Calculations on the gas-phase ligand exchange Sc(Me-amd)Cp2 + BH3 → ScHCp2 + BH2N(C(CH3)(NCH3))(CH3) (Me-amd: N,N'-dimethylacetamidinate) with ωB97X-D3(BJ) yield a length of the first reactant's scandium–nitrogen bond undergoing reaction of 2.18 angstrom, a Mayer bond index for the Sc-N bond that reacts in the first reactant of 1.16, an atomic charge of Sc in the first reactant from Hirshfeld population analysis of 0.42 e, a bond distance d(B–H) (reactant 2, reacting bond) of 1.20 angstrom, a MBO of the reacting B–H bond in reactant 2 of 0.98 and a Hirshfeld charge of the boron atom in the second reactant of 0.18 e.
Calculations on the reaction N-AlMe(OiPr)* + N2H4 → N-Al(OiPr)(NHNH2)* + CH4 (co-reactant's ligand exchange; following N-H* + AlMe2(OiPr) → N-AlMe(OiPr)* + CH4; the grafted Al is bonded to one N and one NH2 of the surface) on AlN(10-10), with one NH2 on each top Al and one H on each top N (0.93 nm² cell) with r2SCAN+rVV10 (remark: this method missed its lab check on barriers; a higher saddle may lie on the way; a lower path may exist) yield an activation energy from the adsorbed state of 1.64 eV, an apparent activation energy (TS relative to the separated reactants) of 1.06 eV, an Eb,rev referenced to the adsorbed products of 1.83 eV and an overall energy barrier including desorption (largest rise from any state to a later one) of 1.64 eV.
With r2SCAN with semicore states, we obtain for the 12 In atoms in amorphous In-Ga-Zn oxide (In:Ga:Zn = 1:1:4) (defect-free, quenched sample 5) (remark: such values missed their lab check, which had only other elements; a learned potential made the glass) an absolute indium-115 quadrupolar coupling C_Q averaged over all indium atoms of 188 MHz, an average absolute ¹¹⁵In NQCC (C_Q) across the 8 sites bonded to 5 O atoms of 194 MHz and an average absolute ¹¹⁵In NQCC (C_Q) across the 3 sites bonded to 6 O atoms of 169 MHz.
With PBE0-D3(BJ)//ωB97X-D3(BJ), we obtain for an intermediate of the gas-phase ligand exchange Rh(C2H4)2(acac) + GeH4 → RhH(C2H4)2 + GeH3OC(CH3)(CHC(CH3)(O)) (singlet, whose only reacting bonds are the old Rh-O and the new Rh-H; acac: acetylacetonate) (remark: not checked against measurements) a H(298 K) − ΣH(free reactants, 298 K) of 0.0 kJ mol⁻¹.
Calculations on the Y_Zr–Y_Zr pair in monoclinic ZrO2 (charge -1, spin 1/2, about C1 symmetry, nucleus: O with 1 Zr at 2.12 Å and 2 Y at 2.27 to 2.34 Å, with the most spin) with r2SCAN on HSE06 geometries (remark: this charge is never the stable one; in a test radical the isotropic part was over 25% off the all-electron value) yield an isotropic hyperfine interaction with the oxygen-17 nucleus of -81.1 MHz and a ¹⁷O dipolar hyperfine coupling T (A∥ = a_iso + 2T) of -109 MHz.
With DFT (r2SCAN), we obtain for a Ga atom (bonded to 5 O; 3.85 Å from the defect) at an O vacancy with one H 3.0 Å away (charge -1; as H on metal; the missing O was bonded to 2 Ga and 2 Zn; the metals nearest to the vacant site are Ga at 1.1 Å, Ga at 1.7 Å, Zn at 2.5 Å, Ga at 3.2 Å and Zn at 3.4 Å) in amorphous GaZnO_x (Ga/Zn = 2/1) (remark: not checked against measurements; a learned potential made the glass; metals trap two of the electrons; includes a lasting rearrangement of the glass; without the cell's charged background, about 0.2 eV higher per unit of positive charge; with the core hole its sign may differ) a ΔEB(Ga 1s, initial state) with respect to the pristine-film Ga average of -0.48 eV and a defect-induced initial-state shift in the Ga 1s binding energy of the same atom of -0.45 eV.
With DFT (r2SCAN), we obtain for hydrogen interfacial diffusion at the coincidence-lattice interface of Rh(111) against Si3N4(0001) in its β phase (near-coincidence 25:3 cell, rotated through 30°, Si3N4 layer under 2% and 2% in-plane strain) (remark: this method missed its lab check; an idealized interface) a barrier to interstitial diffusion of H along [-101] of 0.73 eV and a barrier to interstitial diffusion of H along [1-21] of 0.73 eV.
Calculations on a Zn atom (bonded to 4 O at 1.96 to 2.00 Å) in amorphous 5:1:3 indium-gallium-zinc oxide (defect-free, melt-quenched sample 6) with LAK on r2SCAN geometries (remark: such values missed their lab check; a learned potential made the glass) yield a ⁶⁷Zn quadrupole coupling C_Q (eQV_zz/h) of 31.6 MHz.
Calculations on the dissociation of Ni(CH2CHCH2)2* into Ni(CH2CHCH2)* and CH2CHCH2* on the Si-terminated NiSi2(111) slab precovered by CH2CHCH2 at 5.2 per nm² (A = 1.15 nm²) with harmonic transition-state theory on r2SCAN+rVV10//rev-vdW-DF2 (remark: the same calculation in rev-vdW-DF2 missed its lab check on clean surfaces' barriers; the surface itself rearranges; it may split as it lands; the layer has a lower arrangement that the search missed; the layer rearranges into a higher form than its reference, and a lower one may exist; the search may have missed a lower arrangement of the layer; may be too fast, as any rise to the separated fragments isn't counted) yield a log10 of the forward rate constant in s⁻¹ at 200 °C of 3.2, a log10 of the forward rate constant in s⁻¹ at 300 °C of 4.4 and a log10 of the forward rate constant in s⁻¹ at 400 °C of 5.2.
Calculations on an O atom (of a hydroxyl; neighbours In at 2.13 Å (which has 6 O), In at 2.16 Å (6 O); H at 0.985 Å; 0.98 Å from the defect) at interstitial H (charge +1; as a hydroxyl; nearest metals In at 2.5 Å, In at 2.6 Å, In at 2.7 Å, In at 2.7 Å and Ga at 3.2 Å) in amorphous InGaO_x (In/Ga = 2/1) with r2SCAN ΔSCF (remark: a learned potential made the glass; without the cell's charged background, about 0.2 eV higher per unit of positive charge) yield a ΔBE(O 1s) relative to the O mean in the defect-free film of 1.07 eV.
With BEEF-vdW on rev-vdW-DF2 geometries, we obtain for an ordered monolayer of the alcohol C4H10O (R-OH → RO* + H*, R = butyl, H* on a surface anion) on bare rutile GeO2(110) (3.74 molecules per nm², 2 per cell) (remark: this kind of calculation missed its lab check; sensitive to the slab's thickness; such changes were mostly too negative; protons moved, so the layer isn't quite the equation's product) a work function change upon coating (vacuum level shift, no band bending) of -2.25 eV.
Calculations on N1 Zr1 (Fm-3m, #225) (uniaxial tension along [111] superimposed on a constant hydrostatic pressure of 4 GPa, other stress components relaxed, stress and strain relative to the hydrostatic state) with DFT (PBEsol) yield a true stress σ at a tensile strain of 1% of 3.29 GPa, a true stress σ at a tensile strain of 2.5% of 8.26 GPa, a true stress σ at a tensile strain of 5% of 16.5 GPa, a true stress σ at a tensile strain of 7.5% of 24.8 GPa, a true stress σ at a tensile strain of 10% of 33.0 GPa and a true stress σ at a tensile strain of 12.5% of 41.1 GPa.
With G0W0@ωB97X-D3(BJ)//ωB97X-D3(BJ), we obtain for gaseous SeI4 (name: selenium tetraiodide) a negative of the energy of occupied level 1 relative to vacuum, counted from the highest, degenerate levels grouped of 8.6 eV, a negative of the energy of occupied level 2 relative to vacuum, counted from the highest, degenerate levels grouped of 9.0 eV, a negative of the energy of occupied level 3 relative to vacuum, counted from the highest, degenerate levels grouped of 9.2 eV, a negative of the energy of occupied level 4 relative to vacuum, counted from the highest, degenerate levels grouped of 10.6 eV, a negative of the energy of occupied level 5 relative to vacuum, counted from the highest, degenerate levels grouped of 11.1 eV and a negative of the energy of occupied level 6 relative to vacuum, counted from the highest, degenerate levels grouped of 11.2 eV.
Calculations on the C_S–C_S pair in 2H-WS2 (2H polytype, at the measured lattice, charge -2, D3h symmetry, local vibrational mode: the 3rd highest of 5, shared by the defect's C and C) with DFT (r2SCAN) yield a harmonic frequency ω of 674 cm^-1 and a harmonic wavenumber for ¹²C → ¹³C isotopic substitution at both C sites of the defect of 649 cm^-1.
With hybrid DFT (HSE06), we obtain for the Ca_Ga–F_N pair in α-GaN (global-minimum configuration found for each charge state) (remark: not checked against measurements) a lowest of the three principal elastic dipole components, charge -1, Fermi level pinned to the VBM (positive = lattice dilation) of 11.3 eV, a middle eigenvalue of the elastic dipole tensor, charge state -1, EF at the valence band maximum (positive for lattice expansion) of 17.2 eV and a most positive principal value of the elastic dipole tensor for charge state -1, Fermi level pinned at the VBM (positive for an expansive defect) of 25.1 eV.
With r2SCAN+rVV10, we obtain for zinc blende GaN with Ca on 18.8% of the cation sites and compensating vacancies on 6.25% of the N sites (stress-free, one quasi-random Ga39Ca9N45 cell) a mean Bader charge on Ga atoms of 1.59 e, a mean Bader charge on Ca atoms of 1.43 e and a mean Bader charge on N atoms of -1.66 e.
Calculations on Mg on Hf's site in HfO2 (Pca21) (charge -1, spin 1/2, about C1 symmetry) with PBEsol on HSE06 geometries (remark: this charge is never the stable one; the electron may be partly the host's own) yield a sum of Hf atomic spin populations of -0.03 electrons, a sum of Mg atomic spin populations of 0.00 electrons and a sum of O atomic spin populations of 1.03 electrons.
Calculations on interstitial O near the SiO2/Si0.5Ge0.5(001) interface, with the Si0.5Ge0.5 strained to Si (on the amorphous SiO2 side of interface 2 at 3.7 Å, 1 O + 1 Si neighbours in the 0 state and 2 Si in the -2 state) with DFT (r2SCAN) (remark: one site in one model; one charge is only metastable; its depth differs with its charge; the same calculation in HSE06 missed its lab check) yield an E(0/-1) − EV, with EV of Si0.5Ge0.5 of -0.83 eV.
Calculations on an As_i center in O4 Si1 Zr1 (I41/amd, #141) with DD-RSH-CAM yield a distance between As and its nearest neighbor O in the +5 charge state of 1.63 angstrom, a distance between As and its nearest neighbor O in the +3 charge state of 1.73 angstrom, a distance between As and its nearest neighbor O in the +1 charge state of 1.91 angstrom, a distance between As and its nearest neighbor O in the -1 charge state of 1.98 angstrom, a distance between As and its nearest neighbor Si in the -3 charge state of 2.23 angstrom and a distance between As and its nearest neighbor Si in the -4 charge state of 2.27 angstrom.
With DFT (PBEsol), we obtain for perovskite SrTiO3 with 1 Bi for Sr and 1 Sc for Ti in 8 formula units (one quasi-random cell, stress-free, space group R3, pseudocubic axes a ≤ b ≤ c) (remark: not checked against measurements) an a-axis lattice constant of 3.920 angstrom, a b-axis length of 3.920 angstrom, a lattice constant c of 3.920 angstrom, a volume per f.u. of 60.23 Å3, an average M–X–M angle between connected octahedra of 164.2 deg and a max(abs(α − 90°), abs(β − 90°), abs(γ − 90°)) of 0.1 deg.
With r2SCAN-D4//ωB97X-D3(BJ), we obtain for the vapor-phase reaction of Pt(CH2CHCH2)2 with SiH3N(CH3)2 to form Pt(CH2CHCH2)(N(CH3)2) and SiH3CH2CHCH2 (remark: not checked against measurements) a H(TS) − ΣH(isolated starting reactants) at 298 K for step 1 of 2 on the singlet path of 82.7 kJ mol⁻¹.
Calculations on an H-occupied O vacancy in amorphous In-Si oxide with In:Si = 14:1 (averaged across sites) with HISS + transition-state theory with r2SCAN prefactors (remark: a learned potential made the glass; not checked against measurements; in r2SCAN it would probably ionise first at some sites) yield a log10(rate/s⁻¹) at T = 100 °C, hydroxyl formation from H bound to metal, lowest-barrier hop, defect charge +1 of -2.6, a log10(rate/s⁻¹) at T = 250 °C, hydroxyl formation from H bound to metal, lowest-barrier hop, defect charge +1 of 1.9 and a log10(rate/s⁻¹) at T = 400 °C, hydroxyl formation from H bound to metal, lowest-barrier hop, defect charge +1 of 4.4.
With DFT (r2SCAN), we obtain for 4H-SiC (space group P6₃mc) in which Cd replaces 6.25% of the C atoms (3.0×10²¹ cm⁻³) (periodic neutral impurity centers of 3m symmetry, hexagonal site with a first shell of 4 Si, pristine r2SCAN lattice vectors, non-SOC calculation) (remark: not checked against measurements; the structure may be peculiar to so small a cell; another form is close in energy, and other methods may prefer it) a ΔE_VBM (doped minus undoped, host cores aligned) of -0.265 eV, a spectral weight retained by the valence band edge of 71 % and a projection of the VBM state onto Cd of 0.3 %.
With TASK on r2SCAN geometries, we obtain for 4H-SiC (space group P6₃mc) in which Mn replaces 6.25% of the Si atoms (3.0×10²¹ cm⁻³) (periodically repeated neutral dopants, k site coordinated by 4 C, r2SCAN lattice constants of the pristine host, site symmetry 3m, no SOC) (remark: not checked against measurements; another form is close in energy, and other methods may prefer it) a change in energy with doping of the lowest level split from the top of the valence band, for majority spin of -0.179 eV, a majority-spin VB edge spectral weight in the lowest split component of 73 %, an energy shift on doping of the second-lowest component of the split valence band maximum in the majority-spin channel of 2.010 eV and a VBM spectral weight in the second lowest of its split levels (majority spin) of 12 %.